alpha-Ge, complex of C on a lattice site and S on a lattice site, at the measured lattice, charge +1, C3v symmetry, local vibrational mode: the highest of 2, 2-fold degenerate; RPBE; vibrational wavenumber in the harmonic approximation using a cell with 64 sites and a single k point 651 cm^-1
amorphous In-Ga-Zn oxide (In:Ga:Zn = 3:2:1), O atom (neighbours Ga at 1.80 Å (which has 4 O), Zn at 1.91 Å (5 O), Zn at 1.92 Å (4 O)), defect-free, quenched sample 5, 1 eV broadening, energy scale calibrated to ZnO's measured peak; LAK with a full core hole on r2SCAN geometries (remark: such values missed their lab check; a learned potential made the glass); rising-edge energy at 0.25 Mb in the O K-edge absorption spectrum 532.37 eV; O K-edge absorption centroid position in the 528–548 eV window 538.47 eV; O K-edge XAS peak position (1st of 2 peaks) 535.5 eV; O K-edge absorption peak energy (2nd of 2 peaks) 539.5 eV
monoclinic HfO2 in P21/c, complex of a Zr dopant on a Hf site and a Cu interstitial, charge 0, spin 1/2, about C1 symmetry, nucleus: Zr with 7 O at 2.10 to 2.32 Å and 1 Cu at 2.55 Å, part of the defect and with the most spin; DFT-HSE06 (remark: this charge is never the stable one); atomic spin population (Voronoi partitioning) 0.257 electrons; site-projected net spin of s character (PAW sphere) 0.023 electrons; p contribution to the site's PAW-sphere spin magnetisation 0.004 electrons; d-orbital spin population in the atom's PAW sphere 0.191 electrons; f-orbital spin population in the atom's PAW sphere 0.001 electrons
wurtzite AlN in P63mc, B on Al's site next to Zr on Al's site, charge -1, spin 1, about Cs symmetry, nucleus: N with 1 B at 1.45 Å, 2 Al at 1.91 Å and 1 Zr at 2.13 Å, 2.13 Å from the atom with the most spin; PBEsol on HSE06 geometries (remark: sensitive to the k-mesh); isotropic hyperfine parameter A_iso of ¹⁴N 9.53 MHz; axial part b of the ¹⁴N hyperfine interaction (A∥ = a_iso + 2b) 1.17 MHz; atomic spin population (Voronoi partitioning) 0.077 electrons
MoS2/WS2/MoS2 trilayer with AbA BcB AbA stacking (bottom to top), anion positions in capital letters, lowest plane first, strained to remove the lattice mismatch; optB86b-vdW (remark: not checked against measurements; this method probably binds layers somewhat too strongly); layer-layer binding energy per vdW interface 24.97 meV Å⁻²
clean RuAl(110) surface with an adsorbed Al_6 cluster, minimum-energy surface-parallel geometry; DFT-PBEsol; d_min(Al-Al) in the cluster 2.57 Å; shortest distance to a surface Ru atom 2.37 Å; Σq_Bader over the cluster atoms 5.08 e; sum of the Hirshfeld spin moments of the cluster atoms 0.0 Bohr magnetons; binding energy of the cluster to the surface, relative to the free cluster in the same frozen geometry (positive if bound) 17.69 eV
a-Ga2O3, O atom (bonded to 3 Ga at 1.84 to 2.01 Å), pristine, quenched model 6; HSE06 on r2SCAN geometries (remark: such values missed their lab check; a learned potential made the glass); oxygen-17 quadrupolar coupling C_Q 6.31 MHz
fcc Ir bicrystal with Σ9 (221)[1-10] symmetric tilt grain boundaries, tension ⊥ GB, T = 0 K, fixed lateral cell, 76-site bicrystal, min. width 5.4 Å, GB–GB distance 13 Å, E_cut 450 eV, ε vs. clean bicrystal length, tension > 0; RPBE (remark: not fully relaxed); axial stress at an applied strain of 9.75% 16.8 GPa; axial stress at an applied strain of 10.5% 17.3 GPa; axial stress at an applied strain of 12% 18.7 GPa
6-cation-layer free-standing (0001) slab of hexagonal wurtzite ZnO (P63mc), 2×2 supercell, 2 Cl⁻ adsorbed on the positive surface and as many H⁺ on the negative surface per 36 Å² cell; LDA on r2SCAN+rVV10 geometries (remark: not checked against measurements; the bare film is only metastable); HCl adsorption energy per pair of charges placed on the faces, relative to the clean slab (negative if exothermic) -3.437 eV
α-quartz SiO2, complex of a S dopant on an O site and a F interstitial, charge 0, spin 1/2, about C1 symmetry, nucleus: O with 2 Si at 1.61 to 1.62 Å, 3.19 Å from the atom with the most spin; DFT-HSE06; ¹⁷O A-tensor eigenvalue of smallest magnitude -4.40 MHz; ¹⁷O A-tensor eigenvalue of intermediate magnitude -4.43 MHz; largest-magnitude principal value of the ¹⁷O hyperfine tensor -9.03 MHz; core correction A_1c to the ¹⁷O Fermi-contact hyperfine coupling 0.96 MHz
gaseous SeH(NEt2), name: (diethylamido)hydridoselenium; binary-encounter-Bethe (BEB) theory on G0W0 levels//ωB97X-D3(BJ) (remark: not checked against measurements); electron-impact TICS at 70 eV 19.2 Å²; electron-impact TICS at 100 eV 18.4 Å²; electron-impact TICS at 200 eV 14.2 Å²; electron-impact TICS at 500 eV 8.20 Å²; electron-impact TICS at 1000 eV 4.93 Å²
bare α-Al2O3(1-102) slab, ordered monolayer of the amine C12H27N (R-NH2 → RNH2*, R = dodecyl), areal density 2.74 nm⁻², 2-molecule supercell; r2SCAN+rVV10 on rev-vdW-DF2 geometries (remark: not checked against measurements); monolayer formation energy per molecule from the uncoated substrate and the vapor (negative values favorable) -2.80 eV
(2×1)-O on W(110), 0.5 ML, threefold hollow adsorption, band of the skeletal bend at N bonded to two C and two W (mixed with the antisymmetric W-N stretch of N bonded to two C and two W; the lower in wavenumber of 2 such; one mode per cell) at the reacting site after the step SiMe3(NMe2) → SiMe3* + NMe2*, simulation cell of 1.1 nm²; r2SCAN+rVV10 (remark: the product may have lower forms); assigned motion's contribution to the vibrational band 48 %
amorphous multicomponent oxide with In, Ga and Zn cations in a mole ratio of 5:1:6, In atom (neighbours O at 2.10, 2.15, 2.27, 2.29 and 2.38 Å; H at 2.02 Å; nearest metal In at 3.31 Å; 2.02 Å from the defect) at an O vacancy holding one H (charge 0; as H on metal; the missing O was bonded to 2 In and 2 Zn; nearest metals In at 1.6 Å, In at 2.1 Å, Zn at 2.3 Å, Zn at 3.1 Å and Zn at 3.5 Å); LAK on r2SCAN geometries (remark: not checked against measurements; a learned potential made the glass; it may ionize in a larger cell; the isotropic part lacks core polarization; this form is never the stable one in HSE06); a_iso(¹¹⁵In) 32.4 MHz; principal ¹¹⁵In hyperfine coupling constant of least magnitude 26.7 MHz; ¹¹⁵In HFCC (intermediate-magnitude principal component) 27.8 MHz; ¹¹⁵In A-tensor principal value (largest by absolute value) 42.7 MHz
Si(111), with one OH on each top Si atom, ordered monolayer of the aminosilane C8H21NSi (O-H* + R-SiMe2(NMe2) → O-SiMe2R* + HNMe2, R = butyl), areal density 2.23 nm⁻², 2-molecule supercell; BEEF-vdW on rev-vdW-DF2 geometries (remark: this kind of calculation missed its lab check; such changes were mostly too negative); WF shift vs. uncoated substrate (flat-band vacuum-level step) -0.17 eV
Ga-Zn-O in the amorphous phase (Ga:Zn at. ratio 1:5), Ga atom (bonded to 4 O; 3.85 Å from the defect) at an O vacancy holding one H (charge +1; as H on metal; the missing O was bonded to 1 Ga and 3 Zn; nearest metals Ga at 1.8 Å, Zn at 2.1 Å, Zn at 2.6 Å, Zn at 2.8 Å and Ga at 3.2 Å); LAK on r2SCAN geometries (remark: such values missed their lab check; a learned potential made the glass); ⁷¹Ga quadrupolar coupling constant C_Q 33.9 MHz
tetragonal perovskite BaTiO3, Br dopant on an O site, site 1b, first coordination shell 2 × Ti, average site–Ti distance 2.05 Å; r2SCAN with HSE06 band edges + a hydrogenic model with r2SCAN's band mass (remark: the perfect host is probably unstable at 0 K; the host's gap is unsure; this method missed its lab check); (+/0) charge transition level above the VBM 3.31 eV; (+/0) charge transition level below the CBM 0.00 eV
gas-phase protolysis SiH(N(CH3)2)(OH)2 + H2O → Si(N(CH3)2)(OH)3 + H2; ωB97X-D3(BJ); length of the reacting Si–H bond in the first reactant 1.48 Å; MBO(Si–H) for the reacting bond in the first reactant 0.94; Hirshfeld stockholder charge of the first reactant's silicon atom 0.47 e; R_H–O (reacting bond in reactant 2) 0.96 Å; second-reactant Mayer bond order for the H–O bond that undergoes reaction 1.00
isolated Mg adatom on Al(100); r2SCAN+rVV10; adatom–surface-atom exchange energy 0.099 eV
a shorted capacitor of wurtzite Al0.67Sc0.33N (0001) between Mo(110) electrodes, 8 cation planes thick, ordered alloy with zigzag chains of the rarer cation, bcc Mo strained to fit the film, single domain, with Y in place of all the outermost cations at its top interface, polarized toward the top interface; r2SCAN+rVV10 (remark: not checked against measurements; an interface reacted); out-of-plane internal field E_int in the film (positive if parallel to the polarization) 4.1 MV/cm
amorphous multicomponent oxide with In, Ga and Zn cations in a mole ratio of 1:4:1, O atom (bonded to 2 Ga and 2 Zn; 3.11 Å from the defect) at interstitial H (charge -1; as a hydroxyl; nearest metals Ga at 2.4 Å, Ga at 2.6 Å, Zn at 2.7 Å, Ga at 2.8 Å and In at 3.0 Å); DFT-r2SCAN (remark: such values missed their lab check; a learned potential made the glass; it may ionize in a larger cell; metals trap two of the electrons, and in HSE06 such forms are almost never as stable as charge +1); oxygen-17 quadrupolar coupling C_Q -3.85 MHz; quadrupolar asymmetry parameter η_Q 0.33
Si-terminated NbSi2(10-12) with 16.3 F per nm² preadsorbed plus a further adsorbed F atom, A = 1.53 nm²; rev-vdW-DF2 (remark: the surface itself rearranges; the layer rearranges into a higher form than its reference, and a lower one may exist; the layer has a lower arrangement that the search missed; may include a further rebuilding of the surface); shortest interfacial F–Si bond, adsorbate F to surface Si 1.59 Å
adsorbed Co monomer at a type-B step (triangular microfacet) on Ti(0001); transition-state theory on r2SCAN+rVV10 with PBEsol's prefactor (remark: this method missed its lab check on barriers; the prefactor is assumed, and may be tenfold off); k_ex,down per path (T = 25 °C) 1.4e+09 s⁻¹; k_ex,down per path (T = 100 °C) 6.6e+09 s⁻¹; k_ex,down per path (T = 250 °C) 3.8e+10 s⁻¹; k_ex,down per path (T = 400 °C) 1e+11 s⁻¹
tetragonal SrTiO3 in I4/mcm, Ir dopant on a Ti site, charge +1, spin 1, about C1 symmetry, nucleus: Sr with 12 O at 2.64 to 2.87 Å, 3.4 Å from the atom with the most spin; DFT-HSE06 (remark: some of the distortion may be the host's own; the isotropic part lacks core polarization); isotropic hyperfine interaction constant A_iso for ⁸⁷Sr -0.66 MHz; b(⁸⁷Sr) (hyperfine convention A∥ = a + 2b) -0.17 MHz